First-principles data

The reaction O-InMe2* + MeNH2 → O-InMe(NHMe)* + CH4 (co-reactant's ligand exchange; following O-H* + InMe3 → O-InMe2* + CH4; the grafted In is bonded to one O and one OH of the surface) on OH-terminated α-cristobalite SiO₂(101) with 4.9 OH nm⁻² as single silanols (computational cell spanning 1.63 nm^2) was studied in HSE06-D3(BJ)//r2SCAN+rVV10 with a ωB97M-V cluster correction (remark: not checked against measurements; includes a rearrangement of the surface), where its reactant E_ad (negative for exothermic adsorption) equals -1.04 eV. The etch step (*Ge)SiHCl2 + HF(g) → *GeH + SiHCl2F(g) (HF breaking the last Si-Ge back bond) on Ge(111) with a monolayer of H (one on each outermost Ge atom) (lateral cell size: 1.25 nm²) was studied in HSE06-D3(BJ)//r2SCAN+rVV10 with a ωB97M-V cluster correction (remark: not checked against measurements), where its initial-state adsorption energy E_ad (negative for binding) equals -0.19 eV, its reaction energy ΔE_r (free reactants → free products) equals -0.87 eV, its energy change on forming the adsorbed products from the separated reactants equals -1.16 eV and its energy required to desorb the volatile reaction product equals 0.29 eV. Within r2SCAN+rVV10, the etch step (*Si)3Si(OH) + HF(g) → (*Si)2SiF(OH) + *SiH (HF breaking the Si-Si back bond) on Si(111):OH (one OH bound to each first-layer Si) (lateral cell size: 1.15 nm²) (remark: not checked against measurements) is found to have an initial-state adsorption energy E_ad (negative for binding) of -0.82 eV and a ΔE_rxn from isolated reactants to product of -0.82 eV. Within rev-vdW-DF2//r2SCAN+rVV10, the etch step (*N)2(*NH)SiBr + HF(g) → (*N)2SiBrF···*NH2 (HF adding across the Si-N back bond (to *NH)) on β-Si₃N₄(0001) with 6.0 × 10¹⁴ NH₂/cm² and 6.0 × 10¹⁴ NH/cm² (lateral cell size: 1.50 nm²) (remark: not checked against measurements) is found to have an initial-state adsorption energy E_ad (negative for binding) of -0.77 eV.